First-principles data

compound & symmetry & case & functional & remark & result \\
\hline
intermediate structure in the gas-phase conversion of Ni(CO)$_3$ and SiH$_4$ into NiH(SiH$_3$)(CO)$_3$ by oxidative addition & - & singlet, both breaking and forming bonds present & r2SCAN-D4//ωB97X-D3(BJ) & not checked against measurements & enthalpy at 298 K relative to the separated reactants -45.7 kJ/mol \\
ruthenium cluster (n = 3) on a bare theta-phase TaN(0001) substrate with an tantalum-terminated surface & - & putative global minimum, unreacted with the surface & DFT-PBEsol & the same calculation in r2SCAN+rVV10 missed its lab check & binding energy per atom against isolated adatoms (positive if bound) -0.17 eV; energy to detach one atom as an isolated adatom -0.20 eV; energy per atom relative to the bulk metal 0.03 eV; binding energy per atom against free atoms (positive if bound) 7.74 eV \\
gaseous chlorodiethylaluminium (AlEt2Cl) & - & Al atom (bonded to 2 C and Cl), free molecule & RPBE ΔSCF on r2SCAN+rVV10 geometries & its lab check passed, but lacked some of these elements & core-level Al 2p3/2 binding-energy shift (relative to Al bonded to 3 Cl in gaseous AlCl3) -2.40 eV \\
monoclinic ZrO2 & P21/c & Cu on Zr's site, charge 0, spin 1/2, about C1 symmetry, nucleus: Zr with 7 O at 2.08 to 2.18 Å, 2.08 Å from the atom with the most spin & r2SCAN on HSE06 geometries & not checked against measurements & quadrupole coupling eQVzz/h of ⁹¹Zr -39.8 MHz \\
amorphous-phase Si$_3$N$_4$ & - & reaction Si-N + HCl → Si-Cl + H-N of one molecule with one Si-N bond, single site chosen for a low-energy product: bond length 1.66 Å, Si under attack bound to 4 N, departing N bound to 3 Si with angles of 113° and 121° to that bond & r2SCAN+rVV10 & this method missed its lab check on reaction energies; a learned potential made the glass; other bonds change too; the molecule splits at another bond first; the attacked bond doesn't fully break & reaction energy (from the free gas and the empty glass, negative if favourable) -0.13 eV \\
Si(110) slab with the remaining surface sites capped by H atoms & - & reaction SiF4(g) → SiF3* + F* (dissociative adsorption) at two bonded surface atoms (bare Si and bare Si), simulation cell of area 1.25 nm² & r2SCAN+rVV10 & - & length of the new Si-Si bond in the product 2.33 Å; length of the new F-Si bond in the product 1.62 Å \\
gaseous HfFCl3⁺ & - & doublet, cation of: trichlorofluorohafnium & ωB97X-D3(BJ) & - & zero-point energy 0.148 eV; lowest harmonic wavenumber 60 cm-1; highest harmonic wavenumber 716 cm-1 \\
o-ZrO$_2$ (Pca2₁, polar) with 3.12% of O sites vacant and uncompensated & - & single-domain (111)-oriented film, -2% biaxial strain, Zr$_{32}$O$_{62}$ supercell, axis 1 along the long axis, axis 3 along the polarization referenced to fluorite & DFT (LDA) & not checked against measurements & piezoelectric constant e33 -2.94 C/m²; piezoelectric constant e31 -0.97 C/m²; piezoelectric constant e32 -1.90 C/m²; piezoelectric constant e15 -0.11 C/m²; piezoelectric constant e24 0.77 C/m² \\
OH-terminated amorphous Al$_2$O$_3$ (7.2 OH nm⁻²) & - & Hf atom (bonded to 4 Br, and to 3 O of the surface) of intact adsorbed HfBr4, adsorption density 0.90 nm⁻² & HSE06 ΔSCF on r2SCAN+rVV10 geometries & not checked against measurements; one small patch, and a learned potential made the glass; the surface is metastable, as it has a lower form; a bond of the surface opens; less sure for a transition metal in a compound & core-level Hf 4f7/2 binding-energy shift (relative to Hf bonded to 4 Br in gaseous HfBr4) -1.75 eV \\
single K atom on freestanding pristine monolayer 1T-HfSe$_2$ & - & - & r2SCAN+rVV10 & this method missed its lab check & binding energy (at its deepest site, against the free atom, positive if bound) 2.67 eV; energy relative to bulk K (at its deepest site) -1.74 eV \\
W & Im-3m & off-center B on W's site & DFT-r2SCAN & - & relaxation volume (216-site supercell) -4.6 Å³; distance from the defect atom to the nearest W atom 2.35 Å; displacement of the B defect atom from the center of its site 0.78 Å; Bader charge of the B defect atom -0.78 e \\
gas-phase complex formed between Al(CH$_3$)$_3$ and SiH$_3$NHSiH$_3$ before they react to yield Al(N(SiH$_3$)$_2$)(CH$_3$)$_2$ and CH$_4$ & - & singlet; second reactant: a molecular model of an imide bridge; surface modeled: silicon nitride & ωB97X-D3(BJ) & - & Al-C distance (bond that the reaction breaks) 1.98 Å; Al-C Mayer bond order (bond that the reaction breaks) 1.05; H-N distance (bond that the reaction breaks) 1.02 Å; H-N Mayer bond order (bond that the reaction breaks) 0.88; Al-N distance (bond that the reaction forms) 2.09 Å; Al-N Mayer bond order (bond that the reaction forms) 0.42 \\
reaction Co(tmeda)(CH3)Cl* → Co(tmeda)Cl* + CH3* on Al/Co-terminated CoAl(110) & - & tmeda: tetramethylethylenediamine & harmonic transition-state theory on optB88-vdW//rev-vdW-DF2 & the same calculation in rev-vdW-DF2 missed its lab check on barriers & log10 of the forward rate constant in s⁻¹ (200 °C) 12.8; log10 of the forward rate constant in s⁻¹ (300 °C) 12.8; log10 of the forward rate constant in s⁻¹ (400 °C) 12.9; log10 of the backward rate constant in s⁻¹ (300 °C, per site at unit coverages) 4.6 \\
gas-phase reaction Si3H8 + H2O → SiH2(SiH3)(OH) + SiH4 & - & - & ωB97M-V//PBE0-D3(BJ) & not checked against measurements & reaction enthalpy at 298 K -75.4 kJ/mol; Gibbs energy of reaction at 298 K and 1 bar -73 kJ/mol; Gibbs energy of reaction at 500 K and 1 bar -72 kJ/mol; Gibbs energy of reaction at 700 K and 1 bar -72 kJ/mol \\
BN & F-43m & Si on N's site, charge +2, 3 unpaired electrons, no free-carrier scattering, 1e20 defects/cm³ & r2SCAN + T-matrix and Boltzmann transport & this method missed its lab check on dopants that give free carriers; the defect's scattering is probably a little low; leaves out scattering by the defect's spin or reorientation & lattice thermal conductivity at 300 K (with only the defect's force-constant change) 466 W/(m K) \\
[GeCl(OH)$_3$](aq) & - & tetrahedral, S = 0 & ωB97M-V/SMD//B3LYP-D4 with 12 explicit outer waters & - & total intrinsic atomic orbital charge on the outer waters 0.14 e \\
gas-phase reaction Hf(SiH3)(OMe)3 → Hf(SiH3)(OMe)2 + OMe & - & - & a collision-limit estimate on ωB97M-V//PBE0-D3(BJ) & not checked against measurements & log10 of an upper bound on the high-pressure rate constant in s⁻¹ (200 °C) -37.5; log10 of an upper bound on the high-pressure rate constant in s⁻¹ (300 °C) -27.5; log10 of an upper bound on the high-pressure rate constant in s⁻¹ (400 °C) -20.4 \\
InP & F-43m & ordered Ga-for-In substitution (1 per 4 In sites), cell formula In$_3$GaP$_4$, SG P-43m, charge 0, tensile axis [111], other σ$_{ij}$ = 0 & DFT-r2SCAN & - & strain energy (at 13.2% tensile strain) 139.7 meV/atom; strain energy (at 14.1% tensile strain) 155.3 meV/atom; strain energy (at 14.6% tensile strain) 163.2 meV/atom; strain energy (at 14.8% tensile strain) 167.0 meV/atom; strain energy (at 15% tensile strain) 170.8 meV/atom \\
gaseous TaH3 & - & name: tantalum trihydride & ωB97M-V//ωB97X-D3(BJ) & the singlet is spin-contaminated, so the true gap is probably about twice this & electronic energy of the singlet relative to the triplet 0.21 eV \\
alpha-quartz O$_2$Si & - & substitutional phosphorus impurity at the oxygen site (PO), total spin moment of 1 μB in the +4 charge state and 0 μB in the +3 charge state, with a metastable structure in the +3 charge state & HISS & it has rearranged away from the named sites; one charge is never the lowest (negative U); a lower electronic state was found; an unsure charge correction; such values missed their lab check & emission width at 0 K (electron capture at charge +4) 0.62 eV; emission width at 0 K (hole capture at charge +3) 0.62 eV \\
pristine Cu(100) & - & ordered monolayer of the carboxylic acid C11H5F17O2 (R-COOH → RCOO* + ½ H2, R = 1H,1H,2H,2H-perfluorodecyl) & rev-vdW-DF2 & this kind of calculation missed its lab check & packing density with the lowest energy per molecule (out of 2.25, 2.63 and 3.16) 2.63 molecules/nm² \\
gaseous YMe & - & name: methylyttrium & CCSD(T)//ωB97X-D3(BJ) & not checked against measurements & vertical ionization energy 6.23 eV; adiabatic ionization energy 6.22 eV \\
isolated system of one neutral selenium atom and one neutral iridium atom & - & spin treatment: unrestricted, state: lowest found & scalar-relativistic r2SCAN & - & net number of unpaired spins (1.4 Å apart) 1; net number of unpaired spins (1.5 Å apart) 1; net number of unpaired spins (1.6 Å apart) 1; net number of unpaired spins (1.8 Å apart) 1; net number of unpaired spins (2 Å apart) 3 \\
the aqueous reaction H2O + Ge(SiH3)2(OSiH3)2 → Ge(OH)(SiH3)(OSiH3)2 + SiH4 & - & undissociated molecules at 1 mol/L in pure water, no explicit solvent & LC-ωPBE-D3(BJ)/SMD//B3LYP-D4 & checked against only a few measurements & Gibbs energy of reaction at 25 °C -32.3 kJ/mol \\